Simulation summary

[GGA-PBEsol] In₃Al₂AsSb₄ in R3m, +2% biaxial strain in the (10-10) plane, other dimensions held: mean nearest-neighbour distance = 2.704 angstrom, shortest Al–neighbor distance in the first coordination shell = 2.489 angstrom, distance from Al to its farthest first-shell neighbor = 2.743 angstrom
[GW (G0W0 from r2SCAN)] Ge2BiGaSe5 in Cm: computed Eg (direct) = 1.289 eV